Calculated properties

r2SCAN predicts that an In atom (bonded to 5 O; 3.60 Å from the defect) at interstitial H (charge -1; as H on metal; nearest metals Zn at 1.6 Å, In at 2.1 Å, In at 3.1 Å, In at 3.6 Å and Zn at 3.6 Å) in amorphous In-Zn-O with In:Zn = 2:1 (remark: not checked against measurements; a learned potential made the glass; usually not the lowest form at this charge; without the cell's charged background, about 0.2 eV higher per unit of positive charge; with the core hole its sign may differ) has an initial-state In 1s binding-energy shift (relative to its element's mean in the defect-free film) of -0.12 eV and an initial-state In 1s binding-energy shift (relative to the same atom without the defect) of 0.01 eV.

r2SCAN gives an In atom (bonded to 5 O; to 6 O without the defect; 2.58 Å from the defect) at interstitial H (charge +1; as a hydroxyl; nearest metals Ga at 2.3 Å, Zn at 2.5 Å, In at 2.6 Å, In at 2.9 Å and Ga at 2.9 Å) in amorphous In-Ga-Zn oxide (In:Ga:Zn = 1:3:6) (remark: not checked against measurements; a learned potential made the glass; without the cell's charged background, about 0.2 eV higher per unit of positive charge; with the core hole its sign may differ) an initial-state In 1s binding-energy shift (relative to its element's mean in the defect-free film) of 0.49 eV and an initial-state In 1s binding-energy shift (relative to the same atom without the defect) of 0.04 eV.

r2SCAN gives an In atom (bonded to 5 O; 3.26 Å from the defect) at interstitial H (charge -1; as a hydroxyl; nearest metals In at 2.4 Å, In at 2.4 Å, In at 2.5 Å, In at 2.9 Å and Ga at 3.0 Å) in amorphous In-Ga-Zn oxide (In:Ga:Zn = 4:1:1) (remark: not checked against measurements; a learned potential made the glass; metals trap two of the electrons, and in HSE06 such forms are almost never as stable as charge +1; includes a lasting rearrangement of the glass; without the cell's charged background, about 0.2 eV higher per unit of positive charge; with the core hole its sign may differ) an initial-state In 1s binding-energy shift (relative to its element's mean in the defect-free film) of 0.09 eV and an initial-state In 1s binding-energy shift (relative to the same atom without the defect) of -0.04 eV.

r2SCAN gives an In atom (bonded to 6 O; 3.09 Å from the defect) at interstitial H (charge -1; as H on metal; nearest metals In at 2.0 Å, In at 2.0 Å, Zn at 2.4 Å, Zn at 2.9 Å and In at 3.1 Å) in reduced-density amorphous InGaZnO4 (ρ = 5.53 g cm⁻³) (remark: not checked against measurements; a learned potential made the glass; usually not the lowest form at this charge; without the cell's charged background, about 0.2 eV higher per unit of positive charge; with the core hole its sign may differ) an initial-state In 1s binding-energy shift (relative to its element's mean in the defect-free film) of -0.13 eV and an initial-state In 1s binding-energy shift (relative to the same atom without the defect) of 0.01 eV.

r2SCAN gives an In atom (bonded to 5 O; 3.88 Å from the defect) at interstitial H (charge -1; as a hydroxyl; nearest metals Zn at 2.4 Å, In at 2.6 Å, In at 2.7 Å, In at 2.7 Å and In at 2.8 Å) in amorphous multicomponent oxide with In, Ga and Zn cations in a mole ratio of 5:1:3 (remark: not checked against measurements; a learned potential made the glass; it may ionize in a larger cell; metals trap two of the electrons, and in HSE06 such forms are almost never as stable as charge +1; without the cell's charged background, about 0.2 eV higher per unit of positive charge; with the core hole its sign may differ) an initial-state In 1s binding-energy shift (relative to its element's mean in the defect-free film) of 0.30 eV and an initial-state In 1s binding-energy shift (relative to the same atom without the defect) of 0.14 eV.

r2SCAN gives an In atom (neighbours O at 2.11, 2.12, 2.15 and 2.19 Å; H at 1.80 Å; nearest metal Zn at 3.00 Å; 1.8 Å from the defect) at interstitial H (charge -1; as H on metal; nearest metals In at 1.8 Å, Zn at 2.0 Å, In at 2.8 Å, Ga at 2.9 Å and Zn at 3.2 Å) in amorphous multicomponent oxide with In, Ga and Zn cations in a mole ratio of 1:3:2 (remark: not checked against measurements; a learned potential made the glass; usually not the lowest form at this charge; without the cell's charged background, about 0.2 eV higher per unit of positive charge; with the core hole its sign may differ) an initial-state In 1s binding-energy shift (relative to its element's mean in the defect-free film) of -0.10 eV and an initial-state In 1s binding-energy shift (relative to the same atom without the defect) of -0.50 eV.

r2SCAN gives an In atom (bonded to 5 O; 2.85 Å from the defect) at interstitial H (charge -1; as a hydroxyl; nearest metals Zn at 2.4 Å, Zn at 2.5 Å, In at 2.6 Å, In at 2.8 Å and In at 3.0 Å) in amorphous multicomponent oxide with In, Ga and Zn cations in a mole ratio of 2:1:1 (remark: not checked against measurements; a learned potential made the glass; metals trap two of the electrons, and in HSE06 such forms are almost never as stable as charge +1; without the cell's charged background, about 0.2 eV higher per unit of positive charge; with the core hole its sign may differ) an initial-state In 1s binding-energy shift (relative to its element's mean in the defect-free film) of 0.11 eV and an initial-state In 1s binding-energy shift (relative to the same atom without the defect) of 0.10 eV.

r2SCAN gives an In atom (bonded to 6 O; 2.47 Å from the defect) at interstitial H (charge -1; as a hydroxyl; nearest metals Zn at 2.3 Å, In at 2.5 Å, In at 2.6 Å, In at 2.8 Å and In at 2.8 Å) in amorphous In-Zn oxide (In:Zn = 1:1) (remark: not checked against measurements; a learned potential made the glass; metals trap two of the electrons, and in HSE06 such forms are almost never as stable as charge +1; includes a lasting rearrangement of the glass; without the cell's charged background, about 0.2 eV higher per unit of positive charge; with the core hole its sign may differ) an initial-state In 1s binding-energy shift (relative to its element's mean in the defect-free film) of 0.23 eV and an initial-state In 1s binding-energy shift (relative to the same atom without the defect) of 0.19 eV.

r2SCAN predicts that an In atom (bonded to 5 O; 3.27 Å from the defect) at interstitial H (charge -1; as H on metal; nearest metals Zn at 1.6 Å, In at 2.0 Å, Zn at 3.0 Å, Ga at 3.1 Å and Zn at 3.2 Å) in amorphous In-Ga-Zn oxide (In:Ga:Zn = 5:1:6) (remark: not checked against measurements; a learned potential made the glass; usually not the lowest form at this charge; without the cell's charged background, about 0.2 eV higher per unit of positive charge; with the core hole its sign may differ) has an initial-state In 1s binding-energy shift (relative to its element's mean in the defect-free film) of -0.16 eV and an initial-state In 1s binding-energy shift (relative to the same atom without the defect) of -0.12 eV.

r2SCAN predicts that an In atom (bonded to 5 O; 2.78 Å from the defect) at interstitial H (charge -1; as a hydroxyl; nearest metals Zn at 2.5 Å, Zn at 2.5 Å, Zn at 2.6 Å, Ga at 2.7 Å and In at 2.8 Å) in amorphous multicomponent oxide with In, Ga and Zn cations in a mole ratio of 1:1:2 (remark: not checked against measurements; a learned potential made the glass; metals trap two of the electrons, and in HSE06 such forms are almost never as stable as charge +1; includes a lasting rearrangement of the glass; without the cell's charged background, about 0.2 eV higher per unit of positive charge; with the core hole its sign may differ) has an initial-state In 1s binding-energy shift (relative to its element's mean in the defect-free film) of 0.17 eV and an initial-state In 1s binding-energy shift (relative to the same atom without the defect) of 0.03 eV.

r2SCAN predicts that an In atom (bonded to 6 O; 2.72 Å from the defect) (the lower in shift of 2 such) at interstitial H (charge +1; as a hydroxyl; nearest metals In at 2.7 Å, In at 2.7 Å, In at 2.7 Å, In at 2.8 Å and In at 2.9 Å) in non-crystalline In2O3 (remark: not checked against measurements; a learned potential made the glass; without the cell's charged background, about 0.2 eV higher per unit of positive charge; with the core hole its sign may differ) has an initial-state In 1s binding-energy shift (relative to its element's mean in the defect-free film) of -0.61 eV and an initial-state In 1s binding-energy shift (relative to the same atom without the defect) of 0.00 eV.

r2SCAN predicts that an In atom (bonded to 6 O; 3.18 Å from the defect) at interstitial H (charge -1; as a hydroxyl; nearest metals Zn at 2.1 Å, In at 2.5 Å, In at 2.5 Å, In at 2.6 Å and In at 3.2 Å) in amorphous In-Zn-O with In:Zn = 5:1 (remark: not checked against measurements; a learned potential made the glass; it may ionize in a larger cell; metals trap two of the electrons, and in HSE06 such forms are almost never as stable as charge +1; without the cell's charged background, about 0.2 eV higher per unit of positive charge; with the core hole its sign may differ) has an initial-state In 1s binding-energy shift (relative to its element's mean in the defect-free film) of -0.04 eV and an initial-state In 1s binding-energy shift (relative to the same atom without the defect) of 0.13 eV.

r2SCAN gives an In atom (bonded to 5 O; 2.61 Å from the defect) at interstitial H (charge -1; as H on metal; nearest metals In at 1.9 Å, Ga at 2.4 Å, In at 2.6 Å, Ga at 2.9 Å and In at 3.0 Å) in amorphous In-Ga-O with In:Ga = 2:1 (remark: not checked against measurements; a learned potential made the glass; usually not the lowest form at this charge; without the cell's charged background, about 0.2 eV higher per unit of positive charge; with the core hole its sign may differ) an initial-state In 1s binding-energy shift (relative to its element's mean in the defect-free film) of -0.10 eV and an initial-state In 1s binding-energy shift (relative to the same atom without the defect) of 0.05 eV.

r2SCAN predicts that an In atom (with a share of the trapped electrons; neighbours O at 2.13, 2.17 and 2.25 Å; nearest metal In at 2.95 Å; 1.88 Å from the defect) at an O vacancy holding one H (charge -1; as H on metal; the missing O was bonded to 3 In and 1 Zn; nearest metals In at 1.9 Å, In at 2.2 Å, In at 2.2 Å, In at 2.4 Å and Zn at 2.9 Å) in amorphous multicomponent oxide with In, Ga and Zn cations in a mole ratio of 4:2:3 (remark: not checked against measurements; a learned potential made the glass; it may ionize in a larger cell; metals trap two of the electrons, and in HSE06 such forms are almost never as stable as charge +1; without the cell's charged background, about 0.2 eV higher per unit of positive charge; with the core hole its sign may differ) has an initial-state In 1s binding-energy shift (relative to its element's mean in the defect-free film) of 0.18 eV and an initial-state In 1s binding-energy shift (relative to the same atom without the defect) of -0.01 eV.

r2SCAN gives an In atom (bonded to 5 O; 3.87 Å from the defect) at interstitial H (charge -1; as a hydroxyl; nearest metals Ga at 2.5 Å, In at 2.6 Å, Ga at 2.7 Å, In at 2.7 Å and In at 3.5 Å) in amorphous In-Ga-O with In:Ga = 1:2 (remark: not checked against measurements; a learned potential made the glass; metals trap two of the electrons, and in HSE06 such forms are almost never as stable as charge +1; includes a lasting rearrangement of the glass; without the cell's charged background, about 0.2 eV higher per unit of positive charge; with the core hole its sign may differ) an initial-state In 1s binding-energy shift (relative to its element's mean in the defect-free film) of 0.04 eV and an initial-state In 1s binding-energy shift (relative to the same atom without the defect) of -0.01 eV.

r2SCAN predicts that an In atom (bonded to 5 O; 2.78 Å from the defect) at interstitial H (charge +1; as a hydroxyl; nearest metals In at 2.5 Å, Ga at 2.6 Å, In at 2.7 Å, In at 2.7 Å and In at 2.8 Å) in amorphous In-Ga-Zn oxide (In:Ga:Zn = 3:1:1) (remark: not checked against measurements; a learned potential made the glass; without the cell's charged background, about 0.2 eV higher per unit of positive charge; with the core hole its sign may differ) has an initial-state In 1s binding-energy shift (relative to its element's mean in the defect-free film) of 0.22 eV and an initial-state In 1s binding-energy shift (relative to the same atom without the defect) of 0.12 eV.

r2SCAN predicts that an In atom (bonded to 5 O; to 6 O without the defect; 2.85 Å from the defect) at interstitial H (charge -1; as a hydroxyl; nearest metals In at 2.5 Å, Zn at 2.5 Å, In at 2.9 Å, Zn at 3.0 Å and In at 3.2 Å) in amorphous multicomponent oxide with In, Ga and Zn cations in a mole ratio of 2:2:1 (remark: not checked against measurements; a learned potential made the glass; metals trap two of the electrons, and in HSE06 such forms are almost never as stable as charge +1; includes a lasting rearrangement of the glass; without the cell's charged background, about 0.2 eV higher per unit of positive charge; with the core hole its sign may differ) has an initial-state In 1s binding-energy shift (relative to its element's mean in the defect-free film) of -0.30 eV and an initial-state In 1s binding-energy shift (relative to the same atom without the defect) of -0.43 eV.

r2SCAN predicts that an In atom (neighbours O at 2.09, 2.09, 2.10, 2.13 and 2.15 Å; nearest metal Ga at 3.20 Å; 2.33 Å from the defect) at an O vacancy (charge +2; the missing O was bonded to 3 In and 1 Ga; nearest metals Ga at 2.0 Å, In at 2.3 Å, In at 2.5 Å, In at 2.7 Å and In at 3.3 Å) in amorphous In-Ga-O with In:Ga = 1:1 (remark: not checked against measurements; a learned potential made the glass; without the cell's charged background, about 0.2 eV higher per unit of positive charge; with the core hole its sign may differ) has an initial-state In 1s binding-energy shift (relative to its element's mean in the defect-free film) of -0.01 eV and an initial-state In 1s binding-energy shift (relative to the same atom without the defect) of 0.43 eV.

r2SCAN predicts that an In atom (bonded to 5 O; to 6 O without the defect; 2.30 Å from the defect) at an O vacancy (charge 0; the missing O was bonded to 1 In and 2 Ga; nearest metals Ga at 1.4 Å, Ga at 1.7 Å, In at 2.3 Å, Ga at 3.5 Å and Zn at 3.6 Å) in amorphous In-Ga-Zn oxide (In:Ga:Zn = 2:3:1) (remark: not checked against measurements; a learned potential made the glass; with the core hole its sign may differ) has an initial-state In 1s binding-energy shift (relative to its element's mean in the defect-free film) of 0.19 eV and an initial-state In 1s binding-energy shift (relative to the same atom without the defect) of 0.43 eV.

r2SCAN gives an In atom (bonded to 6 O; 2.77 Å from the defect) at interstitial H (charge -1; as a hydroxyl; nearest metals In at 2.6 Å, Zn at 2.7 Å, In at 2.7 Å, In at 2.7 Å and In at 2.8 Å) in amorphous multicomponent oxide with In, Ga and Zn cations in a mole ratio of 2:1:2 (remark: not checked against measurements; a learned potential made the glass; it may ionize in a larger cell; metals trap two of the electrons, and in HSE06 such forms are almost never as stable as charge +1; includes a lasting rearrangement of the glass; without the cell's charged background, about 0.2 eV higher per unit of positive charge; with the core hole its sign may differ) an initial-state In 1s binding-energy shift (relative to its element's mean in the defect-free film) of -0.17 eV and an initial-state In 1s binding-energy shift (relative to the same atom without the defect) of -0.02 eV.

r2SCAN gives an In atom (bonded to 6 O; to 5 O without the defect; 1.86 Å from the defect) at an O vacancy (charge +2; the missing O was bonded to 3 In and 1 Zn; nearest metals Zn at 1.9 Å, In at 1.9 Å, In at 2.6 Å, In at 2.9 Å and In at 3.0 Å) in amorphous In-Ga-Zn oxide (In:Ga:Zn = 3:1:2) (remark: not checked against measurements; a learned potential made the glass; without the cell's charged background, about 0.2 eV higher per unit of positive charge; with the core hole its sign may differ) an initial-state In 1s binding-energy shift (relative to its element's mean in the defect-free film) of 0.07 eV and an initial-state In 1s binding-energy shift (relative to the same atom without the defect) of -0.47 eV.

r2SCAN gives an In atom (bonded to 6 O; 2.76 Å from the defect) at interstitial H (charge -1; as a hydroxyl; nearest metals In at 2.6 Å, In at 2.6 Å, In at 2.6 Å, In at 2.8 Å and In at 3.1 Å) in amorphous In-Ga oxide (In:Ga = 3:1) (remark: not checked against measurements; a learned potential made the glass; it may ionize in a larger cell; metals trap two of the electrons, and in HSE06 such forms are almost never as stable as charge +1; includes a lasting rearrangement of the glass; without the cell's charged background, about 0.2 eV higher per unit of positive charge; with the core hole its sign may differ) an initial-state In 1s binding-energy shift (relative to its element's mean in the defect-free film) of -0.53 eV and an initial-state In 1s binding-energy shift (relative to the same atom without the defect) of 0.00 eV.

r2SCAN gives an In atom (with a share of the trapped electrons; neighbours O at 2.14, 2.21, 2.33 and 2.42 Å; nearest metal Zn at 2.57 Å; 2.78 Å from the defect) at interstitial H (charge -1; as a hydroxyl; nearest metals Ga at 2.5 Å, Ga at 2.6 Å, Zn at 2.6 Å, In at 2.8 Å and Ga at 2.8 Å) in amorphous multicomponent oxide with In, Ga and Zn cations in a mole ratio of 1:2:1 (remark: not checked against measurements; a learned potential made the glass; it may ionize in a larger cell; metals trap two of the electrons, and in HSE06 such forms are almost never as stable as charge +1; without the cell's charged background, about 0.2 eV higher per unit of positive charge; with the core hole its sign may differ) an initial-state In 1s binding-energy shift (relative to its element's mean in the defect-free film) of -0.18 eV and an initial-state In 1s binding-energy shift (relative to the same atom without the defect) of -0.18 eV.

r2SCAN predicts that an In atom (with a share of the trapped electrons; neighbours O at 2.09, 2.22, 2.28 and 2.34 Å; nearest metal In at 2.88 Å; 2.95 Å from the defect) at interstitial H (charge -1; as a hydroxyl; nearest metals Zn at 2.3 Å, Zn at 2.3 Å, Zn at 2.4 Å, Zn at 2.5 Å and Zn at 2.7 Å) in amorphous In-Zn-O with In:Zn = 1:3 (remark: not checked against measurements; a learned potential made the glass; it may ionize in a larger cell; metals trap two of the electrons, and in HSE06 such forms are almost never as stable as charge +1; includes a lasting rearrangement of the glass; without the cell's charged background, about 0.2 eV higher per unit of positive charge; with the core hole its sign may differ) has an initial-state In 1s binding-energy shift (relative to its element's mean in the defect-free film) of 0.37 eV and an initial-state In 1s binding-energy shift (relative to the same atom without the defect) of 0.38 eV.